Computed values

According to r2SCAN+rVV10, OsSb2Te (P21/c) has a net magnetization of 0.0 μB per atom. At the r²SCAN level, MoO3 (P31m) shows a net magnetization of 0.0 μB per atom. At the r2SCAN+rVV10 level, HgRb6S4 (P63mc) shows a net magnetization of 0.0 μB per atom. According to GGA-PBEsol, NaSrTl2 (Fm-3m) has a net magnetization of 0.0 μB per atom. At the GGA-PBEsol level, C2ScU (R-3m) shows a net magnetization of 0.0 μB per atom. At the r2SCAN+rVV10 level, Li5Sb4 (Immm) shows a net magnetization of 0.0 μB per atom. According to HSE, BNaO4Si (I-4) has a net magnetization of 0.0 μB per atom. According to r²SCAN, Ba5Ga5Pb (P-6m2) has a net magnetization of 0.0 μB per atom.